Calculated properties

Al<sub>2</sub>Ca<sub>5</sub>Si<sub>2</sub>N<sub>8</sub> [#60] by r²SCAN => gap slope with pressure 6.6 meV/GPa, calculated gap slope with log volume -0.91 eV, calculated least direct gap slope with log volume -0.91 eV, hydrostatic bulk modulus 137 GPa
YTaO2(TeO3)2 [Cmce] by r²SCAN => gap slope with pressure 34.0 meV/GPa, calculated gap slope with log volume -2.57 eV, hydrostatic bulk modulus 75.6 GPa
orthorhombic Na2HoMoO8P [Ibca] by r²SCAN (remark: 4f levels left out) => gap slope with pressure 8.1 meV/GPa, calculated gap slope with log volume -0.53 eV, calculated least direct gap slope with log volume -0.53 eV, hydrostatic bulk modulus 65.0 GPa
C<sub>13</sub>H<sub>9</sub>ClOS [#4] by r2SCAN+rVV10 => gap slope with pressure -150 meV/GPa, calculated gap slope with log volume 1.70 eV, calculated least direct gap slope with log volume 0.76 eV, hydrostatic bulk modulus 11.3 GPa
C<sub>5</sub>H<sub>7</sub>N<sub>2</sub>O<sub>3</sub>PZn [#14] by r2SCAN+rVV10 => gap slope with pressure -30.0 meV/GPa, calculated gap slope with log volume 0.57 eV, calculated least direct gap slope with log volume 0.44 eV, hydrostatic bulk modulus 18.9 GPa
half-Heusler PtTmSb by r²SCAN (remark: 4f levels left out) => gap slope with pressure 70.9 meV/GPa, calculated gap slope with log volume -8.10 eV, calculated least direct gap slope with log volume -8.10 eV, hydrostatic bulk modulus 114 GPa
AlNiY<sub>3</sub>S<sub>7</sub> [#173] by r²SCAN => gap slope with pressure -25.7 meV/GPa, calculated gap slope with log volume 1.74 eV, calculated least direct gap slope with log volume 1.37 eV, log moment slope with log volume 0.11, hydrostatic bulk modulus 67.4 GPa
Ca<sub>5</sub>As<sub>8</sub> [#12] by r2SCAN+rVV10 => gap slope with pressure -44.6 meV/GPa, calculated gap slope with log volume 2.25 eV, calculated least direct gap slope with log volume 1.28 eV, hydrostatic bulk modulus 50.4 GPa
Ca<sub>6</sub>S<sub>5</sub> [#12] by r2SCAN+rVV10 => gap slope with pressure -19.8 meV/GPa, calculated gap slope with log volume 1.06 eV, calculated least direct gap slope with log volume 1.15 eV, hydrostatic bulk modulus 53.6 GPa
TiCrLaO<sub>6</sub> [#163] by r2SCAN+U => gap slope with pressure 3.2 meV/GPa, calculated gap slope with log volume -0.47 eV, calculated least direct gap slope with log volume -0.66 eV, log moment slope with log volume 0.86, hydrostatic bulk modulus 146 GPa
Cs2CoO3 [Cmce] by r2SCAN+U => gap slope with pressure -11.1 meV/GPa, calculated gap slope with log volume 0.34 eV, calculated least direct gap slope with log volume 0.27 eV, log moment slope with log volume 0.04, hydrostatic bulk modulus 30.2 GPa
Ruddlesden-Popper Zr<sub>2</sub>Ba<sub>3</sub>S<sub>7</sub> [#136] by r2SCAN+rVV10 => gap slope with pressure -15.6 meV/GPa, calculated gap slope with log volume 1.03 eV, calculated least direct gap slope with log volume 0.80 eV, hydrostatic bulk modulus 66.4 GPa
chalcopyrite CdSiSb<sub>2</sub> by r2SCAN+rVV10 => gap slope with pressure 119 meV/GPa, calculated gap slope with log volume -6.36 eV, calculated least direct gap slope with log volume -6.36 eV, hydrostatic bulk modulus 53.6 GPa
CrAlFeO<sub>4</sub> [#15] by r2SCAN+U => gap slope with pressure 6.1 meV/GPa, calculated gap slope with log volume -1.21 eV, calculated least direct gap slope with log volume -1.18 eV, log moment slope with log volume 0.16, hydrostatic bulk modulus 197 GPa
Cr<sub>2</sub>CaF<sub>10</sub> [#5] by r2SCAN+U => gap slope with pressure -6.3 meV/GPa, calculated gap slope with log volume 0.18 eV, calculated least direct gap slope with log volume 0.18 eV, log moment slope with log volume 0.06, hydrostatic bulk modulus 28.3 GPa
TaYCa<sub>2</sub>N<sub>4</sub> [#10] by r²SCAN => gap slope with pressure -9.3 meV/GPa, calculated gap slope with log volume 1.56 eV, calculated least direct gap slope with log volume 1.56 eV, hydrostatic bulk modulus 168 GPa
K<sub>3</sub>GeO<sub>3</sub>NH<sub>2</sub> [#2] by r²SCAN => gap slope with pressure 140 meV/GPa, calculated gap slope with log volume -4.61 eV, calculated least direct gap slope with log volume -4.73 eV, hydrostatic bulk modulus 33.0 GPa
V<sub>2</sub>NbSr<sub>3</sub>O<sub>9</sub> [#3] by r2SCAN+U => gap slope with pressure -10.5 meV/GPa, calculated gap slope with log volume 1.82 eV, calculated least direct gap slope with log volume 1.82 eV, log moment slope with log volume 0.52, hydrostatic bulk modulus 174 GPa
Pt<sub>3</sub>Hf<sub>3</sub>Sb<sub>4</sub> [#220] by r²SCAN => gap slope with pressure -0.9 meV/GPa, calculated gap slope with log volume 0.13 eV, calculated least direct gap slope with log volume -1.09 eV, hydrostatic bulk modulus 143 GPa
AgBS<sub>2</sub> [#161] by r²SCAN => gap slope with pressure 25.5 meV/GPa, calculated gap slope with log volume -0.69 eV, calculated least direct gap slope with log volume 0.01 eV, hydrostatic bulk modulus 27.1 GPa
CrSO<sub>4</sub>·3H<sub>2</sub>O [#9] by r2SCAN+U => gap slope with pressure -18.2 meV/GPa, calculated gap slope with log volume 0.72 eV, calculated least direct gap slope with log volume 0.59 eV, log moment slope with log volume 0.02, hydrostatic bulk modulus 39.4 GPa
BiRbCs<sub>2</sub>F<sub>6</sub> [#225] by r²SCAN => gap slope with pressure -1.2 meV/GPa, calculated gap slope with log volume 0.04 eV, calculated least direct gap slope with log volume -0.75 eV, hydrostatic bulk modulus 30.5 GPa
PtF4 [Fdd2] by r²SCAN => gap slope with pressure 23.8 meV/GPa, calculated gap slope with log volume -0.86 eV, calculated least direct gap slope with log volume -0.95 eV, hydrostatic bulk modulus 35.9 GPa
C<sub>8</sub>H<sub>5</sub>F [#4] by r2SCAN+rVV10 => gap slope with pressure -198 meV/GPa, calculated gap slope with log volume 1.99 eV, calculated least direct gap slope with log volume 0.98 eV, hydrostatic bulk modulus 10.0 GPa